DFT results

Q: What does RPBE//r2SCAN+rVV10 give for the reaction TiCl4 → TiCl3* + Cl* (dissociative adsorption) on bare W(110) (1.13 nm² cell) (remark: not checked against measurements)?
A: The energy of the product at the best site found, relative to the separated reactants is -1.79 eV.

Q: What does ωB97M-V/SMD//B3LYP-D4 give for the first transition state in the aqueous cleavage of the Si-Si bond of Si(OH)3-SiH2OH (a cluster model of silicon) by water (3 further explicit waters, in pure water, associative path; at this point: Si-O forms and 2 H transfers)?
A: The Wiberg bond order between the central Si and the leaving Si is 0.83, the IAO partial charge of the central Si is 1.52 e, the IAO atomic charge on the departing Si atom is 0.68 e and the WBI of the forming Si–O bond is 0.47.

Task: estimate the DFT-HSE06 result for a Co dopant on a Ga site in β-gallium(III) oxide (charge -1, spin 3/2, on the Ga site with 6 O at a mean 2.00 Å, about Cs symmetry, nucleus: O with 3 Ga at 1.84 to 2.03 Å and 1 Co at 2.09 Å, 2.09 Å from the atom with the most spin, mean of 3 alike) (remark: the sign means little, as η is near 1).
Answer: ¹⁷O quadrupolar coupling constant CQ -3.24 MHz and asymmetry parameter η 0.93

Task: estimate the scalar-relativistic r2SCAN result for an isolated pair of neutral Se and Mo atoms (lowest electronic state found).
Answer: energy gap between the two lowest electronic configurations found at 0.3 Å 0.86 eV, energy gap between the two lowest electronic configurations found at 0.45 Å 0.35 eV, energy gap between the two lowest electronic configurations found at 0.5 Å 0.60 eV, energy gap between the two lowest electronic configurations found at 0.6 Å 0.72 eV, energy gap between the two lowest electronic configurations found at 0.7 Å 0.86 eV and energy gap between the two lowest electronic configurations found at 0.8 Å 0.54 eV